Calculated properties

Ti4N (#221) was studied in r²SCAN, where its mean Bader effective charge Q_B of Ti equals 0.52 e and its mean Bader effective charge Q_B of N equals -2.09 e.

Within r2SCAN+rVV10, AlGaHgSe2S2 (#5) is found to have a mean Bader effective charge Q_B of Hg of 0.51 e, a mean Bader effective charge Q_B of Ga of 1.21 e, a mean Bader effective charge Q_B of Al of 2.28 e, a mean Bader effective charge Q_B of Se of -0.92 e and a mean Bader effective charge Q_B of S of -1.08 e.

NiCoBaP2 (#119) was studied in r²SCAN, where its mean Bader effective charge Q_B of Ba equals 1.30 e, its mean Bader effective charge Q_B of Co equals 0.26 e, its mean Bader effective charge Q_B of Ni equals 0.10 e and its mean Bader effective charge Q_B of P equals -0.84 e.

Zr4HfSc (#71) was studied in r²SCAN, where its mean Bader effective charge Q_B of Sc equals 1.35 e, its mean Bader effective charge Q_B of Hf equals 0.22 e and its mean Bader effective charge Q_B of Zr equals -0.39 e.

Within r2SCAN+rVV10, Al2MnTe4 (#62) is found to have a mean Bader effective charge Q_B of Mn of 1.03 e, a mean Bader effective charge Q_B of Al of 1.96 e and a mean Bader effective charge Q_B of Te of -1.23 e.

Ag5Se2F2 (C2/m) was studied in r²SCAN, where its mean Bader effective charge Q_B of Ag equals 0.48 e, its mean Bader effective charge Q_B of Se equals -0.43 e and its mean Bader effective charge Q_B of F equals -0.76 e.

CuAgSbTe3 (#11) was studied in r2SCAN+rVV10, where its mean Bader effective charge Q_B of Ag equals 0.17 e, its mean Bader effective charge Q_B of Cu equals 0.15 e, its mean Bader effective charge Q_B of Sb equals 0.52 e and its mean Bader effective charge Q_B of Te equals -0.28 e.

Within r²SCAN, Ni4Fe3V (#139) is found to have a mean Bader effective charge Q_B of V of 1.05 e, a mean Bader effective charge Q_B of Fe of 0.23 e and a mean Bader effective charge Q_B of Ni of -0.43 e.